DFT results

compound & space group & case & theory & remark & calculated band gap [eV] & experiment \\
\hline
trigonal Cd3Zn3S2Se4 & P3m1, no. 156 & [1-100] axis strained uniaxially by +0.8% & HSE06 & - & 1.77 & - \\
orthorhombic Ti2Co2Cu & Immm, no. 71 & - & HSE06 & - & 0.00 & - \\
hydrogen bromide phase III & Cmc21, no. 36 & - & vdW-DF-cx & - & 4.81 & - \\
wolframite-type scandium tantalate & - & [010] axis strained uniaxially by -3% & HSE12s+SOC & - & 6.17 & - \\
ZrRuAg2 & P4/mmm & - & r2SCAN+SOC & - & 0.00 & - \\
WMoRh2 & P4/mmm & - & HSE03 & - & 0.00 & - \\
triclinic Sn3GeRuP4 & P1, no. 1 & - & HSE06 & - & 1.42 & - \\
tetragonal RbLi2VO4 & I-42m, no. 121 & - & HSE12+SOC & - & 5.79 & - \\
monoclinic Mg4GeSe3S2 & Cm, no. 8 & - & EV93 & - & 1.24 & - \\
tetragonal Ba4Ge3O10 & I4/mmm, no. 139 & - & LC-ωPBE & - & 7.58 & - \\
Mg2GaGe & C2 & - & LDA & - & 0.00 & - \\
cubic LaNiBi & F-43m, no. 216 & - & HSE06 & - & 0.55 & - \\
MgLuScIn & F-43m & on the lattice of MgLaScIn & HSE06 & - & 0.00 & - \\
monoclinic Cu3Al2NiO6 & C2/m, no. 12 & - & PBEsol+DMFT & doubtful: differences from other cells or methods may come from unequal k-meshes, smearings or other settings & 0.00 & - \\
trigonal Hf3SSeTe4 & P3m1, no. 156 & - & rev-vdW-DF2 & - & 0.00 & - \\
rhombohedral AlGeTe & R-3m, no. 166 & - & HSE06+D3(BJ) & - & 1.16 & - \\
monoclinic LaCO & C2/m, no. 12 & - & DD-RSH-CAM & - & 5.48 & - \\
cubic Ca4Pd & Pm-3m, no. 221 & - & PBEsol & - & 0.00 & - \\
zinc-blende cadmium sulfide & - & - & r²SCAN & - & 1.54 & band gap 2.4 eV (sphalerite) \\
trigonal MgCdZnO3 & P3m1, no. 156 & (0001) in-plane biaxial strain of -0.5% & HSE06 & - & 1.85 & - \\
triclinic Ca2Br7Cl & P1, no. 1 & - & r²SCAN & - & 2.17 & - \\
monoclinic Ba2LaTaO6 & C2/m, no. 12 & (001) in-plane biaxial strain of -3% & evGW0@r2SCAN & - & 5.17 & - \\
MgAg2SnS4 & P-42m & - & HSE06 & - & 1.63 & - \\
triclinic Ag2In2SeSTe2 & P1, no. 1 & - & DSH & - & 1.34 & - \\